DFT-PBEsol gives NbLiO3 (P2_1/c) a cell parameter a of 6.196 Å, a b-axis length of 8.191 Å, a cell parameter along the c axis of 9.421 Å, a crystal density of 4.108 g/cm3, an average nearest-neighbour interatomic distance of 1.903 Å and a β angle of the conventional unit cell of 90.12 degrees. In the lab, NbLiO3 (R3c) shows a density of 4.64 g/cm³ (298 K).
DFT-r2SCAN gives MgCdSn2O6 (R3) (+4.5% uniaxial strain along [0001]) a cell parameter a of 5.348 Å, a cell parameter along the c axis of 15.08 Å, a crystal density of 6.270 g/cm3, an average nearest-neighbour interatomic distance of 2.076 Å, a minimum distance from O to its nearest neighbors of 2.046 Å and a distance from oxygen to the furthest atom in its first coordination sphere of 2.259 Å.